When a V_{O}-Y_{Al} pair in α-alumina in #167 (net spin 1 μB at charge +3 and 0 μB at charge +2) is calculated with DD-r2SCAN, the total mass-weighted distortion ΔQ (+3/+2) is 1.77 amu^½ Å and the largest shift in atomic position between the relaxed +3 and +2 charge states is 0.18 Å.
When Ge-site-doped SiGe (F-43m) with 2.2×10²⁰ N atoms per cm³ (0.926% of that sublattice) (ordered alloy, periodic array of neutral dopants, at the undoped r2SCAN lattice, site symmetry 3m, no spin-orbit coupling) is calculated with LAK on r2SCAN geometries (remark: not checked against measurements), the projection of the CBM state onto N is 1.4 % and the exchange splitting of the conduction band minimum (minority minus majority spin) is -0.041 eV.
We ran DD-r2SCAN on a vacancy of Si next to interstitial H in beta-Si3N4 in P63/m (net spin 1 μB at charge -2 and 0 μB at charge -3) (remark: one charge is never the lowest (negative U)) and found that its (-3/-2) level relative to the valence band maximum is 2.93 eV and its (-3/-2) level's depth below the conduction band minimum is 4.03 eV.
When a surface Al atom (bonded to 3 N, and to N of the adsorbate; 0.1 Å above the adsorbate-free surface's top heavy atom; Al-N 1.81 to 1.93 Å, Al-adsorbate N 1.93 Å) beside reacted Sn(NMe2)4 (split into C4H12N2Sn (on Al and N), C2H6N (on Al and N) and C2H6N (on Al)) on clean AlN(10-10) (coverage 0.59 per nm²) is calculated with PBEsol ΔSCF on r2SCAN+rVV10 geometries (remark: its lab check passed, but had no case like this; other products may be lower), the Al 2p3/2 relative binding energy (substrate line set to zero) is -0.26 eV.
When Ni_{Zn} in ordered Mg0.5Zn0.5O in #26 (an ordered alloy, with the pure elements as reservoirs) is calculated with rev-vdW-DF2 with HSE06 band edges (remark: not checked against measurements), the defect formation enthalpy with the Fermi energy at midgap is 2.22 eV and the q minimizing the formation energy E_f(q) at E_F = E_g/2 above the VBM is 1 e.
When the first transition state in the aqueous cleavage of the Si-C bond of SiF3-CH2SiH3 (a cluster model of SiC or SiCO) by F⁻ with NH4⁺ (3 further explicit waters, etchant at 1 mol/L, its parts already together, associative path; at this point: Si-F forms and Si-O forms) is calculated with B3LYP-D4/C-PCM, the Si–C distance to the leaving group is 1.855 Å and the absolute value of the imaginary frequency is 84 cm^-1.
We ran BEEF-vdW on rescaled rev-vdW-DF2 geometries on subsurface interstitial S under the Ni-terminated δ-Ni2Si(100) surface (axes b < a < c, 1.9 S atoms/nm², most stable site 2.15 to 4.3 Å deep) (remark: the same calculation in rev-vdW-DF2 missed its lab check on pure metals; a host atom moved far off its site; metastable, as a structure with a displaced host atom lies over 1 eV lower) and found that its E − E(S on surface) is 5.46 eV.
We ran r²SCAN on an O atom (bonded to 4 In; 2.64 Å from the defect) at interstitial H (charge -1; as H on metal; nearest metals In at 1.8 Å, In at 2.3 Å, In at 2.5 Å, In at 3.1 Å and In at 3.1 Å) in amorphous indium-zinc oxide (5:1 In:Zn) (remark: not checked against measurements; a learned potential made the glass; usually not the lowest form at this charge; includes a lasting rearrangement of the glass; without the cell's charged background, about 0.2 eV higher per unit of positive charge; with the core hole its sign may differ) and found that its initial-state contribution to the O 1s binding energy shift from the average over O atoms in the defect-free film is 0.16 eV and its ΔE_B(O 1s, initial state) with respect to the same site in the defect-free cell is -0.19 eV.
We ran harmonic transition-state theory on optB88-vdW//rev-vdW-DF2 on Rh(CH2CHCH2)(CO)2* + O* → Rh(CO)2* + CH2CHCH2O* on Rh(111) predosed to 7.9 O per nm² (1.01 nm² cell) (remark: the same calculation in rev-vdW-DF2 missed its lab check on clean surfaces' barriers; the layer rearranges into a higher form than its reference, and a lower one may exist; the barrier may be too high, as the path starts above the reactants' lowest state; the search may have missed a lower arrangement of the layer; the barrier may be too low, as DFT didn't follow the whole path; DFT didn't follow the whole path; may be too fast, as any rise to the separated fragments isn't counted) and found that its log10(k_f/s⁻¹) at 200 °C, per site at unit coverages is -8.2, its log10(k_f/s⁻¹) at 300 °C, per site at unit coverages is -4.2 and its log10(k_f/s⁻¹) at 400 °C, per site at unit coverages is -1.4.
When the reaction Hf* + 4 F* + en(g) → Hf vacancy + HfF4(en)(g) (en = ethylenediamine) at a top Hf atom (originally bonded to 6 F; already out on the surface, 6.3 Å from its lattice site) on surface-fluorinated monoclinic HfO2(-111) (F coverage: 18.3 atoms/nm²) (in a rebuilt form of the surface, 1.31 nm² cell) is calculated with rev-vdW-DF2//r2SCAN+rVV10 (remark: not checked against measurements; the surface has many rebuilt forms, and lower ones may exist; the surface is metastable, as it has a lower form), the ΔE_rxn per atom removed (overall reaction) is 0.23 eV.
When AlN (P63mc) with Ge on 1.39% of the Al sites (6.7×10²⁰ cm⁻³) (periodic array of neutral dopants, at the undoped r2SCAN lattice, no spin-orbit coupling) is calculated with r²SCAN (remark: not checked against measurements; the conduction band edge is ill-defined), the ΔE on doping of the lowest split CBM level (minority spin) is -0.434 eV, the share of the minority-spin CBM spectral weight carried by the lowest split level is 42 %, the doping-induced shift of the second-lowest level of the split conduction band edge (minority spin) is 0.202 eV and the spectral weight of the second-lowest-energy component of the split conduction band minimum in the minority-spin channel is 56 %.
We ran ωB97X-D3(BJ) on the gas-phase reaction BBr2OH + H2O → BBr(OH)2 + HBr and found that its entropy of the singlet transition state relative to the separated reactants at 298 K and 1 bar is -152.2 J/(mol K) and its change in zero-point energy on going from the free reactants to the singlet transition state is 0.5 kJ/mol.
When nickel hopping between interstitial positions in zirconium carbide in #225 is calculated with optB86b-vdW on r2SCAN geometries (remark: not checked against measurements), the activation energy for migration in three dimensions is 0.99 eV and the transition-state solution energy of Ni, highest saddle, vs. elemental bulk Ni is 5.37 eV.
When V_{Ge} in quartz-type germanium dioxide (net spin 1 μB at charge -3 and 0 μB at charge -4) is calculated with r²SCAN (remark: one charge is never the lowest (negative U); an unsure charge correction; from an extrapolated curve; such values missed their lab check), the reorganization energy in charge state -3, from the optimized geometry of charge state -4 is 1.52 eV.
We ran HSE06 on r2SCAN geometries on an O atom (bonded to 2 Ga and 1 Zn at 1.84 to 1.93 Å) in amorphous indium gallium zinc oxide with an atomic ratio of In:Ga:Zn = 1:4:1 (defect-free, quenched sample 4) (remark: such values missed their lab check; a learned potential made the glass) and found that its ¹⁷O quadrupole coupling constant (C_Q) is 5.29 MHz.
We ran r2SCAN+rVV10 on a lone Sr atom on free-standing graphene with a N–O alternately co-doped double vacancy (4 rim atoms substituted) (at the transition state for passing through) and found that its closest Sr–C distance is 2.52 Å and its energy cost of deforming the sheet is 4.50 eV.
When a slab model of the monoclinic ZrO2 (-111) surface (P21/c, free-standing, 6 cation layers) (2×1 cell, bare, doped with 2 Al for Zr and 1 O vacancy per 89 Å² cell, dopants in the second cation layer) is calculated with r2SCAN on r2SCAN+rVV10 geometries (remark: not checked against measurements), the Al incorporation energy with corundum as the source and monoclinic ZrO2 as the sink is 1.408 eV per Al and the doping-induced change in the vacuum level difference (dopant-side surface minus opposite surface) is -0.21 eV.
We ran rev-vdW-DF2 on the band of the As-Si stretch of Si bonded to As and three C (one mode per cell) at the reacting site after the step SiMe3(NMe2) → SiMe3* + NMe2* on bare GaAs(110) (1.4 nm² cell) (remark: the product may have lower forms) and found that its harmonic frequency is 323 cm^-1.
When an ordered substitutional alloy with Ge occupying 1/16 of the Mo sites in molybdenum in #229 (neutral Mo15Ge cell of symmetry Pm-3m) is calculated with PBEsol, the average lattice parameter a referred to the host unit cell is 3.125 Å.
We ran HSE06 on r2SCAN geometries on an O atom (bonded to 3 Ga at 1.86 to 1.92 Å) in amorphous gallium-zinc oxide (1:1 Ga:Zn) (defect-free, quenched sample 6) (remark: such values missed their lab check; a learned potential made the glass) and found that its ¹⁷O quadrupole coupling constant (C_Q) is 5.75 MHz.
We ran RPBE on rescaled r2SCAN geometries on a freestanding 1.75-nm-thick (100)-oriented thin film of cobalt monosilicide in #198 (32 atomic layers, both faces Co/Si-terminated and cut 0.87 Å above the next Co/Si layer, with 5.2 O atoms/nm² adsorbed in an ordered layer on the top face) and found that its DOS at E_F per conductor atom is 0.425 states/(eV atom).
We ran r2SCAN+rVV10 on wurtzite GaN containing 33.3 at.% gadolinium relative to total cations ((0001) film at -3% biaxial strain, one quasi-random Ga32Gd16N48 cell, lowest unconstrained path found for polarization reversal in 48 formula units) (remark: not checked against measurements) and found that its switching barrier E_b is 49.6 meV per formula unit.
When Al(CH3)2Cp adsorbed on Al/Cu-terminated η2-CuAl(001) (axes b < c < a) is calculated with detailed balance with unit sticking on r2SCAN+rVV10//rev-vdW-DF2 (remark: the same calculation in rev-vdW-DF2 missed its lab check on binding energies), the log10(k_des/s⁻¹) at 200 °C is 1.2, the log10(k_des/s⁻¹) at 300 °C is 4.2 and the log10(k_des/s⁻¹) at 400 °C is 6.2.
We ran r2SCAN on HSE06 geometries on a Li_{Ga}-Ca_{Ga} pair in beta-gallium oxide (charge -2, spin 1/2, on the Ga site with 4 O at a mean 1.84 Å and the Ga site with 6 O at a mean 2.00 Å, about C1 symmetry, nucleus: O with 3 Ga at 1.84 to 1.96 Å, 2.76 Å from the atom with the most spin) (remark: in a test radical the isotropic part was over 25% off the all-electron value) and found that its isotropic hyperfine parameter a for ¹⁷O is -2.75 MHz and its anisotropic part b of the ¹⁷O hyperfine interaction (A∥ = a_iso + 2b) is -3.59 MHz.
When ZrO2 (polar orthorhombic, Pca2_1) co-doped with La on 3.12% and Sc on 3.12% of cation sites, with charge-compensating vacancies on 1.56% of the O sublattice (stress-free, one quasi-random Zr30LaScO63 cell, single domain, axis 1 the long one and 3 along the polarization as counted from fluorite) is calculated with r²SCAN (remark: not checked against measurements), the 33 component of the piezoelectric strain tensor d is -1.9 pm/V, the 31 component of the piezoelectric strain tensor d is -3.2 pm/V, the 32 component of the piezoelectric strain tensor d is -3.8 pm/V, the 15 component of the piezoelectric strain tensor d is -4.0 pm/V, the 24 component of the piezoelectric strain tensor d is 7.9 pm/V and the effective piezoelectric coefficient d33,f of a clamped film along c is -3.98 pm/V.
When Se_{O} in LiNbO3-type lithium tantalate is calculated with r²SCAN, the Bader charge of the Se atom in charge state +4 is 0.96 e, the Bader charge of the Se atom in charge state +2 is -0.06 e and the Bader charge of the Se atom in charge state 0 is -1.02 e.
When thermal atomic layer deposition of TiSi2 on the Si-terminated C49-TiSi2(021) surface, indexed with a < c < b, from Ti(N(CH3)2)4 followed by SiH2I2 (doses: 10 Pa for 2 s then 100 Pa for 10 s, with 5 s purges) is calculated with a mean-field microkinetic model on optB88-vdW//rev-vdW-DF2 (worse than guessing on published processes) (remark: this model missed its lab check; the model has no sink for the precursor's carbon, so any that stays limits growth; some by-products' volatility is assumed; no growth of TiSi2, with solid TiN favoured; that may be false, as this functional puts deposition too far uphill), the net GPC (Si, 100 °C) is 0.026 atoms/nm² and the net GPC (Ti, 100 °C) is 0.00 atoms/nm².
When a freestanding 0.71-nm-thick (001)-oriented thin film of Al3Os2 in #139 (5 atomic layers, both faces Al-terminated and cut 1.26 Å above the next Os layer, 300 K, current along [010]) is calculated with PBEsol + non-self-consistent spin-orbit coupling on rescaled r2SCAN geometries (remark: not checked against measurements), the width-normalized ballistic conductance at ΔE_F = -0.2 eV is 7.51 G₀/nm, the width-normalized ballistic conductance at ΔE_F = -0.1 eV is 5.99 G₀/nm, the width-normalized ballistic conductance at ΔE_F = +0.1 eV is 4.14 G₀/nm and the width-normalized ballistic conductance at ΔE_F = +0.2 eV is 3.89 G₀/nm.
When the aqueous reaction SiF3(CH=CH2) + HF → CH2(=CH2) + SiF4 (undissociated molecules at 1 mol/L in pure water, no explicit solvent) is calculated with DLPNO-CCSD(T)/CBS//B3LYP-D4 plus ωB97M-V/SMD solvation (remark: checked against only a few measurements; the continuum hydrates HF too weakly), the Δ_rG(25 °C) is -108.6 kJ/mol.
We ran r2SCAN+rVV10 on a free-standing (111) film of 5 cation layers cut from non-polar orthorhombic (Pbcn) Hf0.5Zr0.5O2 (indexed on a 4.9 × 5.7 × 5.2 Å cell, Hf and Zr in alternate planes, with 1 HF taken up on each face per 48 Å² cell) (remark: not checked against measurements; it may have no barrier to the lower form; sensitive to the arrangement of H; only metastable) and found that its relative change in interlayer spacing from the bulk value for cation layers 1 and 2 (layer 1 at the face with the higher vacuum level) is 0.0 %, its relative change in interlayer spacing from the bulk value for cation layers 2 and 3 (layer 1 at the face with the higher vacuum level) is 0.3 %, its relative change in interlayer spacing from the bulk value for cation layers 3 and 4 (layer 1 at the face with the higher vacuum level) is 0.2 % and its relative change in interlayer spacing from the bulk value for cation layers 4 and 5 (layer 1 at the face with the higher vacuum level) is 0.0 %.
We ran HSE06 on Zn on Si's site next to interstitial Li in diamond cubic Si in Fd-3m (charge 0, spin 1/2, about C1 symmetry, nucleus: Si with 4 Si at 2.35 to 2.36 Å, 3.81 Å from the atom with the most spin) (remark: probably depends on the cell's size) and found that its atomic spin population (Voronoi partitioning) is 0.022 electrons, its s-orbital spin population in the atom's PAW sphere is 0.001 electrons, its site-projected net spin of p character (PAW sphere) is 0.010 electrons and its d contribution to the site's PAW-sphere spin magnetisation is 0.001 electrons.
We ran PBEsol on TiO2 (anatase, 16 f.u.) with Ti partially replaced by 1 Be and 1 W (lowest arrangement found, stress-free, space group P1, the ideal anatase cell's axes a ≤ b, single domain at 0 K and fixed strain) (remark: the same calculation in r2SCAN+rVV10 missed its lab check; the cell is polar, so this may be a frozen ferroelectric's response) and found that its effective dielectric constant along the b axis over a ±1 MV/cm field range is 61.1, its induced polarization ΔP_b at 1 MV/cm (E ∥ b, polarity with the weaker response) is 5.26 μC/cm², its energy stored per unit volume in a 1 MV/cm field along the stiffer of the ±b directions is 2.58 J/cm³, its induced polarization along b at 1 MV/cm for the field polarity with the larger response is 5.38 μC/cm² and its b-axis energy storage density (ESD) at 1 MV/cm in the softer sense is 2.66 J/cm³.